Computed values

PBEsol ΔSCF on r2SCAN+rVV10 geometries gives a surface Cu atom (bonded to 9 Cu, and to O of the adsorbate; 0.1 Å above the adsorbate-free surface's top heavy atom; one of 4 alike) beside the adsorbed product of the step O2 → O* + O* (O2 dissociates at its O-O bond) on bare Cu(111) (coverage 1.14 per nm²) (remark: the product may have lower forms) a binding energy of the Cu 2p3/2 photoemission line (zero at the Fermi level, calibrated using one measured line) of 932.42 eV and a Cu 2p3/2 relative binding energy (substrate line set to zero) of -0.39 eV.